## W on Ga's site with added H near the interface of amorphous Al2O3 on β-Ga2O3(-201), 2.3 Å into the β-Ga2O3 from interface 1
DFT-HSE06 results
remark: one site in one model; one charge is only metastable; the passivant doesn't stay bonded at the defect; its depth differs with its charge; not checked against measurements
(+2/+1) charge transition level above the VBM of β-Ga$_{2}$O$_{3}$: 4.32 eV
(+2/0) charge transition level above the VBM of β-Ga$_{2}$O$_{3}$: 4.23 eV

## α-cristobalite SiO$_{2}$(101) with 4.9 Si-CH$_{3}$ per nm², etch step (*O)3Si(CH3) + HF(g) → (*O)2SiF(CH3) + *OH (HF breaking the Si-O back bond), in-plane cell area of 1.63 nm²
r²SCAN+rVV10 results
remark: the saddle covers only a later part of the step
Si-F distance at the transition state (a bond that the reaction forms): 1.66 Å
O-H distance at the transition state (a bond that the reaction forms): 0.96 Å
fluorine–hydrogen separation in the transition state for the bond that breaks: 1.88 Å
silicon–oxygen separation in the transition state for the bond that breaks: 2.26 Å